## monoclinic TaMoRu3Co3 (Pm, #6)
LDA results
remark: doubtful: it includes the strain energy of another functional's geometry
formation enthalpy: -0.1 eV/atom

## cubic NaLaHfSnO6 (F-43m, #216)
r²SCAN results
formation enthalpy: -2.9 eV/atom

## trigonal InBNP (P3m1, #156)
revTPSS results
remark: doubtful: it includes the strain energy of another functional's geometry
formation enthalpy: 0.3 eV/atom

## orthorhombic KCoMnO4 (Pmmn, #59)
PBE+U results
formation enthalpy: -1.8 eV/atom

## monoclinic InAl2Sb3 (Cm, #8), Cm order with 50% unlike pairs
MACE-MPA-0 (machine-learned potential) results
formation enthalpy: -0.1 eV/atom

## monoclinic TlInN2 (Cm, #8)
PBEsol results
formation enthalpy: 0.4 eV/atom

## Li6MgCl8 Suzuki phase
r²SCAN results
remark: doubtful: it includes the strain energy of another functional's geometry
formation enthalpy: -2.1 eV/atom

## WMo2N3 (C2/m), C2/m order with 50% unlike pairs
PET-OMAD-S (machine-learned potential) results
formation enthalpy: -0.6 eV/atom